[GGA-PBEsol] Hf3ZrC4 (Pm-3m): net magnetic moment μ = 0.00 μ_B/atom
[r²SCAN] half-Heusler HfNiSn (F-43m): modulus of elasticity in shear = 86 GPa, E = 215 GPa [lab value: shear modulus 65.9 GPa (half-Heusler, isotropic polycrystal, printed as c44, RUS), Young's modulus 161.1 GPa (half-Heusler, polycrystal, RUS)]
[r²SCAN] (211)-oriented Ru16SnSi15 surface (Fm-3m): surface energy per unit area = 1.83 J m-2
[r²SCAN] FeSi2 (Fm-3m), (111) surface: surface energy per unit area = 1.48 J m-2
[the study of a defect (r2SCAN, against HSE06's band edges, with one trapped carrier's self-interaction removed)] LuTaO4 (P2/c), substitutional Na on the Lu site (Na_Lu): E_f(defect) at EF = (EV + EC)/2 for the most favorable chemical potentials = 0.62 eV
[GGA-PBEsol] HfCoAs (Pnma): net magnetic moment μ = 0.00 μ_B/atom
[r²SCAN] (110)-oriented Ca2Zn5Si surface (Amm2): work function = 3.80 eV
[HSE] Ag3TeS (P-1): calculated band-gap energy = 0.00 eV